Q: What does optB88-vdW//rev-vdW-DF2 give for the elementary step H2* → 2H* on Mo(110) with an I precoverage of 6.2 × 10¹⁴ atoms/cm² (1.12 nm² cell) (remark: not checked against measurements)?
A: The ΔrE for separately adsorbed species is -0.98 eV.

Q: What does RPBE//r²SCAN+rVV10 give for the reaction O-Zr(NMe2)3* + H2O → O-Zr(NMe2)2(OH)* + HNMe2 (co-reactant's ligand exchange; following O-H* + Zr(NMe2)4 → O-Zr(NMe2)3* + HNMe2; the grafted Zr is bonded to two O and one OH of the surface) on amorphous Ta2O5 with 4.7 OH groups per square nanometer (1.27 nm² cell) (remark: not checked against measurements; one patch of a glass that a learned potential made; other bonds change too; the reference surface relaxed to a lower form; the starting fragment isn't quite the equation's)?
A: The energy of the separated products relative to the separated reactants is -1.02 eV, the reaction energy ΔE, separated reactants → adsorbed products (before desorption) is -1.01 eV and the desorption energy of the gas-phase product is 0.00 eV.

Q: What does r²SCAN+rVV10//rev-vdW-DF2 give for N2H4* → 2 NH2* on Ir(100) (remark: not checked against measurements)?
A: The ΔrE for separately adsorbed species is -2.27 eV.

Q: What does optB88-vdW//rev-vdW-DF2 give for the reaction AlH2(Me-amd)* → AlH(Me-amd)* + H* on Al/Cu-terminated θ-CuAl2(101) (Me-amd: N,N'-dimethylacetamidinate) (remark: this method puts whole depositions too far uphill)?
A: The ΔrE for separately adsorbed species is -0.09 eV.

Q: What does r²SCAN+rVV10 give for the etch step (*Ge)2SiCl2 + Cl(g) → (*Ge)SiCl3 + *Ge• (Cl• breaking the Si-Ge back bond, from the Si side; once the site has reacted with 1 Cl2) on Si0.5Ge0.5(100)(2×1) with one Cl per dimer atom (at a site where one Si atom starts bonded to Cl at 2.03, Cl at 2.09, Ge at 2.37, Ge at 2.43 Å, 1.22 nm² cell) (remark: not checked against measurements; includes the strain of a crowded layer; one random arrangement of the alloy; the path was followed in a higher electronic state; without the halogen atom's spin-orbit coupling)?
A: The energy change from the separated reactants to the product is -2.75 eV.

Task: estimate the RPBE//rev-vdW-DF2 result for ring cleavage of surface-bound cyclo[C(CHCH)CHCHCHCH] to give the open-chain species CHCHCHCHCCHCH* on Rh(100) (remark: not checked against measurements).
Answer: ΔrE for separately adsorbed species 0.39 eV

Task: estimate the optB88-vdW//rev-vdW-DF2 result for the reaction Ni(acac)2* → Ni(CH3C(O)CHC(CH2)O)(acac)* + H* on Al-terminated Ni2Al3(10-11) (acac: acetylacetonate) (remark: this method puts whole depositions too far uphill).
Answer: ΔrE for separately adsorbed species -0.13 eV

Q: What does RPBE//r²SCAN+rVV10 give for the etch step Br2(g) → 2 Br (each on 1 Ga) (Br2 breaking its Br-Br bond) on pristine GaSb(110) (1.58 nm² cell) (remark: not checked against measurements)?
A: The E_rxn (product minus isolated reactants) is -1.97 eV.

Task: estimate the RPBE//rev-vdW-DF2 result for the reaction Ti(CH3CH(CH3)O)4* → Ti(CH3CH(CH3)O)3* + CH3CH(CH3)O* on Si/Ti-terminated C54-TiSi2(131) (axes a < b < c) (remark: this method puts whole depositions too far uphill).
Answer: ΔrE for separately adsorbed species -1.82 eV

Task: estimate the PBE0-D3(BJ) on r²SCAN+rVV10 geometries result for the reaction Hf-O + NH3 → Hf-NH2 + H-O of one molecule with one Hf-O bond in amorphous-phase La2Hf2O7 (lowest found in a search over such bonds) (remark: the same calculation in r2SCAN+rVV10 missed its lab check on reaction energies; a learned potential made the glass; the search is unsure in glasses with a metal; the attacked bond doesn't fully break).
Answer: ΔrE relative to the infinitely separated molecule and glass, negative if exoergic -0.12 eV

Task: estimate the RPBE//r²SCAN+rVV10 result for the etch step (*N)2(*NH)Si(NH2) + HF(g) → (*N)(*NH)SiF(NH2) + *NH (HF breaking the Si-N back bond (to *N), with a neighbouring group of the surface as the proton's relay) on a-Si3N4 (NH2 areal density = 4.3 nm⁻², NH areal density = 4.3 nm⁻²) (at the Si that starts bonded to N at 1.71, N at 1.71, N at 1.81 and N at 1.85 Å, whose 1.85 Å bond breaks, 1.16 nm² cell) (remark: not checked against measurements; one patch of a glass that a learned potential made; one site of one small amorphous model; the surface is metastable, as it has a lower form).
Answer: reaction energy E_rxn of product formation at the best site located, referenced to infinitely separated reactants -1.76 eV

Task: estimate the r²SCAN+rVV10//rev-vdW-DF2 result for the reaction Al(hfac)Cl2* → AlCl2* + hfac* on Al/Cu-terminated η2-CuAl(001) (axes b < c < a) (hfac: hexafluoroacetylacetonate) (remark: this method puts whole depositions too far uphill).
Answer: ΔrE for separately adsorbed species 0.94 eV